[GGA-PBE] CuTaS₃ (Amm2, #38) (remark: doubtful: it includes the strain energy of another functional's geometry): formation energy = -0.41 eV/atom
[PBE+U] SrV₂Ru₂O₉ (Cmc2₁, #36): formation energy = -1.99 eV/atom
[MACE-MPA-0 (machine-learned potential)] BiSb3Se3Te3, sheet: formation energy = -0.23 eV/atom
[vdW-DF-cx] Li4GeO4 (Cmcm) (remark: doubtful: it includes the strain energy of another functional's geometry): formation energy = -2.06 eV/atom
[GGA-PBEsol] NbVN₂ (Ama2, #40): formation energy = -1.26 eV/atom
[PBE+D3(BJ)] WMo3S4Se4 (Pm): formation energy = -0.82 eV/atom
[LDA] NaHNb₂O₆ (R3, #146): formation energy = -2.61 eV/atom
[rev-vdW-DF2] SiSeI₂ (C2/m, #12): formation energy = -0.14 eV/atom
[SCAN] cubic perovskite lead(II) titanate, starting from the Pm-3m structure (remark: doubtful: it includes the strain energy of another functional's geometry): formation energy = -2.55 eV/atom [measured: PbTiO3 (tetragonal, P4mm): formation enthalpy = -1145.2 kJ/mol (298 K)]
[SevenNet-l3i5+D3(BJ) (machine-learned potential)] Ge2SiN4 (Pm): formation energy = -0.52 eV/atom
[r²SCAN] Pt2AgIn (P4/mmm) (remark: doubtful: it includes the strain energy of another functional's geometry): formation energy = -0.36 eV/atom
[LDA] NbMoN2 (Pmm2) (remark: doubtful: it includes the strain energy of another functional's geometry): formation energy = -1.18 eV/atom
[r²SCAN] ZrTaNb₂N₄ (P3m1, #156): formation energy = -1.46 eV/atom
[PBE+D3(BJ)] Hf₄S₇Se (P3m1, #156): formation energy = -1.65 eV/atom
[PBE+D3(BJ)] Ga₂TeSe (P3̄m1, #164): formation energy = -0.41 eV/atom
[MACE-MPA-0 (machine-learned potential)] IrCoSi₂ (Pmc2₁, #26): formation energy = -0.61 eV/atom